Computed values

crystal; symmetry; theory; result
MgPdAu4; C2/m; r2SCAN meta-GGA; "interband ε2 (0.5 eV) 64; interband ε2 (0.75 eV) 34; interband ε2 (1 eV) 20; interband ε2 (1.25 eV) 14; interband ε2 (1.5 eV) 12; interband ε2 (2 eV) 10"
AlTb3; Pm-3m; r2SCAN meta-GGA; "interband ε2 (3 eV) 9.1; interband ε2 (5 eV) 6.1"
LaCuAl6; P4/mmm; r2SCAN meta-GGA; "interband ε2 (0.5 eV) 83; interband ε2 (0.75 eV) 47; interband ε2 (1 eV) 32; interband ε2 (1.25 eV) 34; interband ε2 (1.5 eV) 30; interband ε2 (2 eV) 27"
SrPtIn4; Cmcm; r2SCAN meta-GGA; "interband ε2 (3 eV) 10; interband ε2 (5 eV) 4.4"
KP2Ru2; I4/mmm; r2SCAN meta-GGA; "interband ε2 (0.5 eV) 2.0; interband ε2 (0.75 eV) 4.8; interband ε2 (1 eV) 7.5; interband ε2 (1.25 eV) 10; interband ε2 (1.5 eV) 9.4; interband ε2 (2 eV) 7.3"
HoPdBi; F-43m; r2SCAN meta-GGA; "interband ε2 (3 eV) 15; interband ε2 (5 eV) 11"
C2OY6; C2/m; r²SCAN+rVV10; "interband ε2 (3 eV) 6.8; interband ε2 (5 eV) 4.1"
Rh2S2Y7; Imm2; r2SCAN meta-GGA; "interband ε2 (3 eV) 10; interband ε2 (5 eV) 7.4"
IrSiTa; P21/m; r2SCAN meta-GGA; "interband ε2 (0.5 eV) 36; interband ε2 (0.75 eV) 24; interband ε2 (1 eV) 20; interband ε2 (1.25 eV) 22; interband ε2 (1.5 eV) 23; interband ε2 (2 eV) 25"
CoHoSi2; Cmcm; r2SCAN meta-GGA; "interband ε2 (3 eV) 12; interband ε2 (5 eV) 9.5"
BiRh4Sc3; R-3m; r2SCAN meta-GGA; "interband ε2 (3 eV) 11; interband ε2 (5 eV) 15"
Pt2Sn2Sr; P4/nmm; r2SCAN meta-GGA; "interband ε2 (3 eV) 5.3; interband ε2 (5 eV) 6.5"
Mo2W; P-1; r2SCAN meta-GGA; "interband ε2 (0.5 eV) 21; interband ε2 (0.75 eV) 23; interband ε2 (1 eV) 21; interband ε2 (1.25 eV) 19; interband ε2 (1.5 eV) 20; interband ε2 (2 eV) 30"
Pd4Si; P4/nbm; r2SCAN meta-GGA; "interband ε2 (0.5 eV) 64; interband ε2 (0.75 eV) 47; interband ε2 (1 eV) 34; interband ε2 (1.25 eV) 29; interband ε2 (1.5 eV) 24; interband ε2 (2 eV) 15"
HfPd8Sn2; C2/m; r2SCAN meta-GGA; "interband ε2 (3 eV) 14; interband ε2 (5 eV) 7.6"
InRhSn; I4/mmm; r2SCAN meta-GGA; "interband ε2 (3 eV) 13; interband ε2 (5 eV) 9.6"
AgZn4Ga4; I4/mmm; r2SCAN meta-GGA; "interband ε2 (3 eV) 6.6; interband ε2 (5 eV) 1.5"
Ga4In3Mg2; P-1; r2SCAN meta-GGA; "interband ε2 (0.5 eV) 172; interband ε2 (0.75 eV) 111; interband ε2 (1 eV) 75; interband ε2 (1.25 eV) 62; interband ε2 (1.5 eV) 51; interband ε2 (2 eV) 30"
LaY2AcSe4; P2/m; r²SCAN+rVV10; "interband ε2 (3 eV) 1.2; interband ε2 (5 eV) 6.1"
Ca2Mg3Sn4; Cmce; r2SCAN meta-GGA; "interband ε2 (0.5 eV) 127; interband ε2 (0.75 eV) 71; interband ε2 (1 eV) 34; interband ε2 (1.25 eV) 17; interband ε2 (1.5 eV) 9.5; interband ε2 (2 eV) 11"
AgGa3La4; P4/mmm; r2SCAN meta-GGA; "interband ε2 (0.5 eV) 33; interband ε2 (0.75 eV) 41; interband ε2 (1 eV) 52; interband ε2 (1.25 eV) 44; interband ε2 (1.5 eV) 29; interband ε2 (2 eV) 21"
Hf4Rh7Sn6; Im-3m; r2SCAN meta-GGA; "interband ε2 (0.5 eV) 12; interband ε2 (0.75 eV) 32; interband ε2 (1 eV) 28; interband ε2 (1.25 eV) 20; interband ε2 (1.5 eV) 34; interband ε2 (2 eV) 29"
Cu2GaLaP; I4mm; r2SCAN meta-GGA; "interband ε2 (3 eV) 13; interband ε2 (5 eV) 8.9"
2H-AgNiO2; P63/mmc; r²SCAN+U; "interband ε2 (3 eV) 1.6; interband ε2 (5 eV) 9.0"
GeNi5; Cmmm; r2SCAN meta-GGA; "interband ε2 (0.5 eV) 87; interband ε2 (0.75 eV) 73; interband ε2 (1 eV) 53; interband ε2 (1.25 eV) 42; interband ε2 (1.5 eV) 31; interband ε2 (2 eV) 22"
Cu4LaNi; P-6m2; r2SCAN meta-GGA; "interband ε2 (0.5 eV) 134; interband ε2 (0.75 eV) 82; interband ε2 (1 eV) 37; interband ε2 (1.25 eV) 23; interband ε2 (1.5 eV) 18; interband ε2 (2 eV) 16"
La4O19Os6; I23; r2SCAN meta-GGA; "interband ε2 (0.5 eV) 11; interband ε2 (0.75 eV) 10; interband ε2 (1 eV) 9.3; interband ε2 (1.25 eV) 6.2; interband ε2 (1.5 eV) 3.7; interband ε2 (2 eV) 1.7"
Ag2Ga3Zn; Pmm2; r2SCAN meta-GGA; "interband ε2 (3 eV) 8.3; interband ε2 (5 eV) 2.8"
In2Pd8Zr; C2/m; r2SCAN meta-GGA; "interband ε2 (3 eV) 15; interband ε2 (5 eV) 6.4"
CaGa2LaPt8; P6/mmm; r2SCAN meta-GGA; "interband ε2 (0.5 eV) 47; interband ε2 (0.75 eV) 39; interband ε2 (1 eV) 36; interband ε2 (1.25 eV) 51; interband ε2 (1.5 eV) 42; interband ε2 (2 eV) 20"
Ca3LaPt4; P4/mmm; r2SCAN meta-GGA; "interband ε2 (3 eV) 7.9; interband ε2 (5 eV) 7.1"
Ge2PdYZn; I-4m2; r2SCAN meta-GGA; "interband ε2 (3 eV) 14; interband ε2 (5 eV) 9.6"